Task: estimate the GGA-PBEsol result for SrTa$_2$S$_4$ (Pmm2, no. 25) (temperature: 300).
Answer: largest eigenvalue of the κ$_l$ tensor at room temperature (Peierls–Boltzmann equation, DFT-PBEsol) 18.00 W m⁻¹ K⁻¹, PBEsol lattice thermal conductivity along the least conductive direction at room temperature 5.38 W m⁻¹ K⁻¹, lattice thermal conductivity anisotropy ratio (max/min) at room temperature in PBEsol 3.3, κ$_l$,avg (300 K, isotopically pure, BTE, PBEsol) 12.89 W m⁻¹ K⁻¹, mean frequency-normalised phonon broadening at room temperature from Boltzmann transport with the PBEsol functional 0.5 % and Λ$_{50}$ (PBEsol phonon BTE, 300 K) 72.4 nm

Q: What does GGA-PBEsol give for TiFeOsSi (P3m1, no. 156) (temperature: 300)?
A: The largest eigenvalue of the κ$_l$ tensor at room temperature (Peierls–Boltzmann equation, DFT-PBEsol) is 15.27 W m⁻¹ K⁻¹, the PBEsol lattice thermal conductivity along the least conductive direction at room temperature is 9.10 W m⁻¹ K⁻¹, the lattice thermal conductivity anisotropy ratio (max/min) at room temperature in PBEsol is 1.7, the κ$_l$,avg (300 K, isotopically pure, BTE, PBEsol) is 13.66 W m⁻¹ K⁻¹, the mean frequency-normalised phonon broadening at room temperature from Boltzmann transport with the PBEsol functional is 0.4 % and the Λ$_{50}$ (PBEsol phonon BTE, 300 K) is 36.5 nm.

Q: What does GGA-PBEsol give for La$_2$CeO$_4$Se (P4/mmm, no. 123) (temperature: 300)?
A: The largest eigenvalue of the κ$_l$ tensor at room temperature (Peierls–Boltzmann equation, DFT-PBEsol) is 8.94 W m⁻¹ K⁻¹, the PBEsol lattice thermal conductivity along the least conductive direction at room temperature is 3.16 W m⁻¹ K⁻¹, the lattice thermal conductivity anisotropy ratio (max/min) at room temperature in PBEsol is 2.8, the κ$_l$,avg (300 K, isotopically pure, BTE, PBEsol) is 7.11 W m⁻¹ K⁻¹, the mean frequency-normalised phonon broadening at room temperature from Boltzmann transport with the PBEsol functional is 2.1 % and the Λ$_{50}$ (PBEsol phonon BTE, 300 K) is 19.7 nm.

Task: estimate the GGA-PBEsol result for CeThO$_4$ (R$\bar{3}$m, no. 166) (temperature: 300).
Answer: largest eigenvalue of the κ$_l$ tensor at room temperature (Peierls–Boltzmann equation, DFT-PBEsol) 10.97 W m⁻¹ K⁻¹, phonon thermal conductivity κ$_{ph}$ in the direction where it is lowest, from the Boltzmann equation with the PBEsol functional at room temperature 10.13 W m⁻¹ K⁻¹, κ$_L$,max/κ$_L$,min at room temperature from the PBEsol phonon BTE 1.08, κ$_l$,avg (300 K, isotopically pure, BTE, PBEsol) 10.70 W m⁻¹ K⁻¹, mean frequency-normalised phonon broadening at room temperature from Boltzmann transport with the PBEsol functional 2.1 % and fraction of lattice thermal conductivity due to wave-like tunneling at room temperature from the Boltzmann transport equation with PBEsol 4 %

Q: What does GGA-PBEsol give for BaThN$_2$ (P6$_3$/mmc, no. 194) (temperature: 300)?
A: The largest eigenvalue of the κ$_l$ tensor at room temperature (Peierls–Boltzmann equation, DFT-PBEsol) is 4.70 W m⁻¹ K⁻¹, the phonon thermal conductivity κ$_{ph}$ in the direction where it is lowest, from the Boltzmann equation with the PBEsol functional at room temperature is 3.60 W m⁻¹ K⁻¹, the κ$_L$,max/κ$_L$,min at room temperature from the PBEsol phonon BTE is 1.31, the κ$_l$,avg (300 K, isotopically pure, BTE, PBEsol) is 4.35 W m⁻¹ K⁻¹, the mean frequency-normalised phonon line width from PBEsol at room temperature is 4.3 % and the Λ$_{50}$ (PBEsol phonon BTE, 300 K) is 12.5 nm.